Within DFT-r2SCAN, ordered AlP₀.₄As₀.₆ in I4̄m2 (at 1 GPa) is found to have a median energy of the optical transitions of 5.098 eV.
Al4TeSe5 in C2 was studied in G0W0+BSE, where its median energy of the optical transitions equals 5.145 eV.
Within HSE06+BSE, Ga₂MgTe₄ in P4̄2m is found to have a median energy of the optical transitions of 4.079 eV.
Within LAK, Ca2CdO2I2 in C2/m is found to have a median energy of the optical transitions of 6.929 eV.
Within DFT-PBEsol, BaHfP2O8 in P-3m1 is found to have a median energy of the optical transitions of 10.66 eV.
Within TM, 2H-WTe₂ is found to have a median energy of the optical transitions of 3.403 eV.
C₃H₃BrO₂ in Cmc2₁ (at 2 GPa) was studied in HSE06+BSE, where its median energy of the optical transitions equals 7.798 eV.
Within MVS, Ca₂KCsSb₂ in P4mm (on the lattice of CsKCa2Bi2) is found to have a median energy of the optical transitions of 4.216 eV.
cubic antiperovskite Ca₃GeO in Pm3̄m (at 3 GPa) was studied in DFT-r2SCAN, where its median energy of the optical transitions equals 2.317 eV.
Within DFT-PBEsol, SbF₃ in P6₃/mmc is found to have a median energy of the optical transitions of 6.415 eV.
Within DFT-r2SCAN, ordered Ga₀.₈Al₀.₂P in I4̄m2 (at 4.5 GPa) is found to have a median energy of the optical transitions of 5.138 eV.
Hf2ZrSiO8 in P-42m was studied in GAM, where its median energy of the optical transitions equals 8.550 eV.